Simulation summary

RPBE predicts that the (213̄0) face of delta-AuSn has a vacuum work function of 4.17 eV.
DFT-r2SCAN gives the (011) face of Ti₃RhN (Cmcm) a vacuum work function of 3.88 eV.
r²SCAN+rVV10 gives the (101̄0) face of Sc₂TaB₆ (P6/mmm) a vacuum work function of 3.89 eV.
DFT-r2SCAN predicts that the (110) face of MgTaRh₂ (P4/mmm) has a vacuum work function of 4.39 eV.
r²SCAN+rVV10 gives the (100) face of La₃Pt₈Ga₃ (C2/m) a vacuum work function of 3.20 eV.
DFT-r2SCAN gives the (101̄1) face of Tm₅In₃ (P6₃/mcm) a vacuum work function of 3.38 eV.
DFT-r2SCAN predicts that the (112̄1) face of Hf₆ON₂ (P3̄1m) has a vacuum work function of 3.85 eV.
DFT-r2SCAN predicts that the (121) face of Ti₂Ga₃ (P4/m) has a vacuum work function of 4.37 eV.
DFT-PBEsol predicts that the (010) face of CrB-type HfAl has a vacuum work function of 4.63 eV.
r²SCAN+rVV10 gives the (0001) surface of WC-type HfS (P-6m2) a vacuum work function of 5.09 eV.
r²SCAN+rVV10 predicts that the (102) face of Sc₂AgAl (P4/mmm) has a vacuum work function of 3.85 eV.
DFT-r2SCAN predicts that the (221) face of Pd₆BiSb (Pmma) has a vacuum work function of 4.63 eV.
DFT-r2SCAN gives the (101) face of Co2Si-type Pd₂Sn a vacuum work function of 4.62 eV.
DFT-r2SCAN gives the (111) face of LiMgAg₃ (P4/mmm) a vacuum work function of 3.83 eV.
DFT-r2SCAN gives the (111) face of YWN₂ (Pnma) a vacuum work function of 3.53 eV.
DFT-r2SCAN predicts that the (100) face of NbIr (Pmma) has a vacuum work function of 4.23 eV.
DFT-r2SCAN gives the (111̄) face of InOsO₄ (P2₁/c) a vacuum work function of 5.95 eV.
DFT-r2SCAN gives the (001) face of ScNi₂Ge₃ (I4/mmm) (nonmagnetic calculation) a vacuum work function of 4.45 eV.
DFT-r2SCAN gives the (210) face of Rh₂As (Pnma) a vacuum work function of 4.82 eV.
DFT-r2SCAN gives the (110) surface of FeCoPt2 (P4/mmm) a vacuum work function of 4.67 eV.
DFT-r2SCAN gives the (210) surface of LaCu (Pnma) a vacuum work function of 3.01 eV.
DFT-r2SCAN gives the (100) face of rock-salt yttrium phosphide (Fm3̄m) a vacuum work function of 4.05 eV.
DFT-r2SCAN gives the (101̄1) face of Li₃LaPt₂ (P6/mmm) a vacuum work function of 2.64 eV.
DFT-PBEsol predicts that the (101̄1) face of Ta₅Si₃N (P6₃/mcm) has a vacuum work function of 4.12 eV.